Calculated properties

PET-OMat-S (machine-learned potential) run on AlLa2O6Sc (R-3) finished: elastic modulus C44 = 75.67 GPa, Poisson's ratio (Voigt–Reuss–Hill average) = 0.286, aggregate compressional wave velocity VP = 6.779 km/s, isotropic aggregate VS = 3.712 km/s, Debye temperature derived from elastic moduli = 533.6 K
PET-OMat-S (machine-learned potential) run on AuBaGe2 (R-3m) finished: elastic modulus C44 = 30.51 GPa, Poisson's ratio (Voigt–Reuss–Hill average) = 0.294, aggregate compressional wave velocity VP = 3.191 km/s, isotropic aggregate VS = 1.722 km/s, Debye temperature derived from elastic moduli = 194.3 K
r2SCAN run on Be2Bi2LiNa (P-3m1) (remark: doubtful: the cell is unstable against strain in DFT) finished: elastic modulus C44 = 6.23 GPa, Poisson's ratio (Voigt–Reuss–Hill average) = 0.296
PET-OMat-S (machine-learned potential) run on Cl6Cs2LiSc (P-3m1) finished: elastic modulus C44 = 1.82 GPa, Poisson's ratio (Voigt–Reuss–Hill average) = 0.313, aggregate compressional wave velocity VP = 2.546 km/s, isotropic aggregate VS = 1.328 km/s, Debye temperature derived from elastic moduli = 142.0 K
SevenNet-0 (machine-learned potential) run on Pb6ZnSe7 (I4/mmm) finished: elastic modulus C44 = 7.77 GPa, Poisson's ratio (Voigt–Reuss–Hill average) = 0.292, aggregate compressional wave velocity VP = 2.727 km/s, isotropic aggregate VS = 1.478 km/s, Debye temperature derived from elastic moduli = 159.7 K
MACE-MPA-0 (machine-learned potential) run on FeRhAl2 (P4/mmm) finished: elastic modulus C44 = 131.3 GPa, Poisson's ratio (Voigt–Reuss–Hill average) = 0.248, aggregate compressional wave velocity VP = 7.076 km/s, isotropic aggregate VS = 4.096 km/s, Debye temperature derived from elastic moduli = 582.2 K
PET-OMAD-S (machine-learned potential) run on calcium magnesium silicide (CaMgSi) (P4/nmm) finished: elastic modulus C44 = 37.28 GPa, Poisson's ratio (Voigt–Reuss–Hill average) = 0.192, aggregate compressional wave velocity VP = 6.627 km/s, isotropic aggregate VS = 4.093 km/s, Debye temperature derived from elastic moduli = 474.6 K
PET-OMat-S (machine-learned potential) run on AuTi3Zn2 (P4mm) finished: elastic modulus C44 = 81.19 GPa, Poisson's ratio (Voigt–Reuss–Hill average) = 0.351